1. Zr-Pt compound ZrPt (Cmcm), after r2SCAN structural relaxation, unit cell with a < c < b: LAK + Boltzmann transport with a constant relaxation time (remark: the same calculation in r2SCAN missed its lab check on Hall coefficients for a constant mean free path; the lattice has imaginary phonons at 295 K in one or more functionals) ordinary RH (B ∥ a, B → 0, 295 K) -4.35 ×10⁻¹⁰ m³/C, initial slope dρ_H/dB of the ordinary Hall resistivity for B ∥ b at 295 K (negative if electron-like) -3.17 ×10⁻¹⁰ m³/C, ordinary part of the weak-field Hall coefficient at 295 K for H//c (RH < 0 if electron-like) -2.58 ×10⁻¹⁰ m³/C, direction-averaged ordinary low-field Hall coefficient RH at 295 K (negative for electrons) -3.37 ×10⁻¹⁰ m³/C
2. Zn₂Nb Laves phase, geometry optimized at the r²SCAN level: PBEsol + Boltzmann transport with a constant mean free path (remark: the same calculation in r2SCAN missed its lab check; the mean Hall coefficient's sign depends on the scattering that is assumed) ordinary RH (B ∥ a, B → 0, 295 K) 10.3 ×10⁻¹⁰ m³/C, ordinary part of the weak-field Hall coefficient at 295 K for H//c (RH < 0 if electron-like) 5.87 ×10⁻¹⁰ m³/C, direction-averaged ordinary low-field Hall coefficient RH at 295 K (negative for electrons) 8.86 ×10⁻¹⁰ m³/C
3. Chevrel phase Mo₆InSe₈ (R-3), geometry optimized at the r²SCAN level: LAK + Boltzmann transport with a constant mean free path (remark: the same calculation in r2SCAN missed its lab check; a component's sign depends on the scattering that is assumed) ordinary RH (B ∥ a, B → 0, 295 K) 3.42 ×10⁻¹⁰ m³/C, ordinary part of the weak-field Hall coefficient at 295 K for H//c (RH < 0 if electron-like) -3.91 ×10⁻¹⁰ m³/C, direction-averaged ordinary low-field Hall coefficient RH at 295 K (negative for electrons) 0.979 ×10⁻¹⁰ m³/C
4. Ca-Rh-In compound CaRhIn₄ (Pmma), relaxed using the r2SCAN functional, b the shortest axis and a the longest: r2SCAN + Boltzmann transport with a constant relaxation time (remark: this method missed its lab check on Hall coefficients for a constant mean free path) ordinary RH (B ∥ a, B → 0, 295 K) 7.92 ×10⁻¹⁰ m³/C, initial slope dρ_H/dB of the ordinary Hall resistivity for B ∥ b at 295 K (negative if electron-like) 11.2 ×10⁻¹⁰ m³/C, ordinary part of the weak-field Hall coefficient at 295 K for H//c (RH < 0 if electron-like) 7.35 ×10⁻¹⁰ m³/C, direction-averaged ordinary low-field Hall coefficient RH at 295 K (negative for electrons) 8.81 ×10⁻¹⁰ m³/C